## amorphous InGaZnO4, O atom (bonded to 1 In and 2 Ga; 3.26 Å from the defect) at interstitial H (charge +1; as a hydroxyl; nearest metals Ga at 2.5 Å, In at 2.6 Å, In at 2.8 Å, Zn at 2.8 Å and Ga at 2.8 Å)
r2SCAN meta-GGA results
remark: such values missed their lab check; a learned potential made the glass
quadrupole coupling C_Q of ¹⁷O: -3.54 MHz
field-gradient asymmetry η: 0.83